Calculated properties

Hf2 Mn3 Nb1 [R-3m] by optPBE-vdW → formation enthalpy -0.20 eV per atom
LaFe3Ge2 [P63/mmc], spins ferromagnetic by r2SCAN → formation enthalpy -0.39 eV per atom
Mo2 Nb1 Se4 Te2 [P3m1] by r2SCAN+rVV10 → formation enthalpy -0.65 eV per atom
In3 S1 Sc4 [Cmmm] by r2SCAN → formation enthalpy -0.75 eV per atom
PtMoS4 [C2/m] by r2SCAN+rVV10 → formation enthalpy -0.48 eV per atom
Hf2 Se10 Sn2 Zr1 [P-3m1] by PET-OMAD-S (machine-learned potential) (remark: doubtful: it includes the strain energy of another functional's geometry) → formation enthalpy -0.93 eV per atom
C2 Ge1 Si2 Sn1 [I-4m2] by LDA (remark: doubtful: it includes the strain energy of another functional's geometry) → formation enthalpy 0.49 eV per atom
Au1 Cd4 In2 Ir1 [P-6m2] by mBEEF → formation enthalpy -0.13 eV per atom
perovskite CdSnO3 by BLYP (remark: doubtful: it includes the strain energy of another functional's geometry) → formation enthalpy -1.25 eV per atom
Ge3 Pd4 Si1 [Pmm2] by optB86b-vdW (remark: doubtful: it includes the strain energy of another functional's geometry) → formation enthalpy 0.39 eV per atom
Mo1 Se6 Te2 W3 [Pmm2] by optB88-vdW (remark: doubtful: it includes the strain energy of another functional's geometry) → formation enthalpy -0.40 eV per atom
Rh6IrPt [P4/mmm] by LDA (remark: doubtful: it includes the strain energy of another functional's geometry) → formation enthalpy 0.00 eV per atom
La3 Mg2 Sn1 [Cmmm] by PBEsol → formation enthalpy -0.35 eV per atom
HgB2GeO6 [R-3] by r2SCAN → formation enthalpy -1.92 eV per atom
Co15 Fe4 Mn1 [P4/mmm] by SOGGA (remark: doubtful: it includes the strain energy of another functional's geometry) → formation enthalpy 0.07 eV per atom
Li1 O4 Sc1 Zn2 [I-42m] by PBEsol → formation enthalpy -2.20 eV per atom